According to perturbation theory (r2SCAN), In4Se3S (space group Cm) (temperature: 900, bands: hse06, carriers: electrons, doping: 19) has an ε$_∞$ (AMSET input) of 7.0.
At the perturbation theory (r2SCAN) level, Ga4SiSb2Se (space group I-42m) shows an ε$_∞$ (AMSET input) of 13.2.
At the perturbation theory (r2SCAN) level, Ag$_2$PdO$_2$ (space group Immm) shows an ε$_∞$ (AMSET input) of 9.8.
According to perturbation theory (r2SCAN), CdSiP2 (space group I-42d) (temperature: 300, bands: hse06, carriers: holes, doping: 19) has an ε$_∞$ (AMSET input) of 9.6.
At the perturbation theory (r2SCAN) level, Sc2UO6 (space group P42/mnm) shows an ε$_∞$ (AMSET input) of 4.9.
According to perturbation theory (r2SCAN), Cu2ZnGeTeS3 (space group P1) (temperature: 600, bands: hse06, carriers: electrons, doping: 19) has an ε$_∞$ (AMSET input) of 9.8.
According to perturbation theory (r2SCAN), NaInCl3 (space group P21) (temperature: 900, bands: hse06, carriers: electrons, doping: 19) has an ε$_∞$ (AMSET input) of 3.2.
At the perturbation theory (r2SCAN) level, Cu$_2$Al$_2$SeS$_3$ (space group C2) shows an ε$_∞$ (AMSET input) of 6.2.